Calculated properties

Within r²SCAN-D4//rev-vdW-DF2, solid Hf(C8H13O3)2(OiPr)2 (C8H13O3 has SMILES CC([O-])=CC(=O)OC(C)(C)C) (molecular crystal, sp. gr. C2/c, Z(primitive) = 2) (remark: the same calculation in rev-vdW-DF2 missed its lab check on differences between like compounds; melting and decomposition are ignored; this method overstates metal-organics' vapor pressures, on average over tenfold) is found to have a decimal logarithm of the saturated vapour pressure in Pa at 25 °C of -1.4.

solid In(C5H10NOS)3 (C5H10NOS has SMILES CCN(CC)C(=O)[S-]) (molecular crystal, sp. gr. P-1, Z(primitive) = 2) was studied in r²SCAN+rVV10//rev-vdW-DF2 (remark: the same calculation in rev-vdW-DF2 missed its lab check on differences between like compounds; melting and decomposition are ignored; a very soft mode may overstate the entropy and pressure), where its decimal logarithm of the saturated vapour pressure in Pa at 175 °C equals -0.4.